r²SCAN+U run on Na2VO3 (Cmc21) (remark: the magnetic order is undecided) finished: largest atomic moment = 0.73 μB, magnetisation = 0.16 T, lead of parallel spins over the best other order = 0.0 meV per magnetic atom
r²SCAN+rVV10 run on SrBe2B (Cmmm) finished: magnetic moment = 0.00 μB per atom